Computed values

Crystal & Case & Functional & Remark & E_B(Ga 2p3/2) (adsorbate-free surface E_vac = 0, calibrated to one experimental line) [eV] \\
\hline
clean GaN(10-10) & surface Ga atom (bonded to 3 N, and to N of the adsorbate; level with the adsorbate-free surface's top heavy atom) beside reacted SiH3(NiPr2) (split into C6H16NSi (on Ga and N) and H (on Ga)), coverage 1.01 per nm² & HSE06 ΔSCF on r2SCAN+rVV10 geometries & its lab check passed, but had no case like this; its calibration, in a metal, may not carry over; other products may be lower & 1122.00 \\